DFT results

## K4InPu3O12 (I4/mmm)
r²SCAN results
in-plane electron effective mass m*_ab: 23 m₀
effective electron mass in the c direction: 16 m₀

## C4H6CaN6O8P2 (P21/c)
r²SCAN+rVV10 results
electron m* (∥ a): 5.5 m₀
electron m* (∥ b): 6.5 m₀

## Tl3MoBr2Cl6 (P-1)
r²SCAN+U+rVV10 results
electron effective mass at 10° from the normal to the ab plane: 0.91 m₀
effective mass of electrons at an angle of 21° to the normal of the (100) plane: 2.5 m₀
effective mass of electrons at an angle of 21° to the crystallographic b axis: 3.3 m₀

## Sr2SiS4 (P21/m)
r²SCAN results
electron effective mass at 7° from the normal to the ab plane: 0.58 m₀
electron m* (∥ b): 1.0 m₀
electron effective mass at 7° from the a axis: 1.6 m₀

## C18H10Cl2 (P-1)
r²SCAN+rVV10 results
electron m* (∥ a): 3.3 m₀

## RaSe3 (P-421m)
r²SCAN+rVV10 results
in-plane electron effective mass m*_ab: 0.47 m₀
effective electron mass in the c direction: 0.72 m₀

## calcium zirconium hexafluoride (Cmme)
r²SCAN results
electron m* (∥ b): 5.6 m₀
electron m* (∥ a): 9.1 m₀

## TaIrSe4 (Cm)
r²SCAN+rVV10 results
electron m* (∥ b): 0.24 m₀
electron effective mass at 23° from the c axis: 1.3 m₀
electron effective mass m_e* at 11° to [101]: 4.3 m₀

## KCuThSe3 (Cmcm)
r²SCAN+rVV10 results
electron m* (∥ a): 0.60 m₀
electron m* (∥ b): 1.1 m₀
effective electron mass in the c direction: 1.8 m₀

## Ba3FeUS6 (R-3c)
r²SCAN+rVV10 results
in-plane electron effective mass m*_ab: 4.2 m₀
effective electron mass in the c direction: 1.2 m₀

## Rb2IrBr4F2 (I4/mmm)
r²SCAN+rVV10 results
in-plane electron effective mass m*_ab: 8.2 m₀
effective electron mass in the c direction: 7.5 m₀

## GaAsO4·H2O (C2/c)
r²SCAN results
electron effective mass m_e* at 10° to [10−1]: 0.39 m₀
electron m* (∥ b): 0.41 m₀
electron effective mass m_e* at 4° to [101]: 0.47 m₀